With r²SCAN+rVV10//rev-vdW-DF2, we obtain for the transfer of one hydrogen atom from CH3OH* to the surface, leaving CH3O*, on Ir(211) initially covered with 1.6 Cp rings/nm² (1.82 nm² cell) (remark: not checked against measurements) a reaction energy E_rxn, non-interacting separate adsorbates of -0.85 eV.
With RPBE//rev-vdW-DF2, we obtain for the H-transfer step from adsorbed CH2CH to the Rh(100) surface, CH2CH* → C2H2* + H* (remark: not checked against measurements) a reaction energy E_rxn, non-interacting separate adsorbates of -0.56 eV.